| crystal | symmetry | functional | remark | density of electronic states g(E) within roughly 0.2 eV on either side of the Fermi level [states/eV per atom] |
|---|---|---|---|---|
| BaSrGa2Al2 | #99 | HISS | doubtful | 0.115 |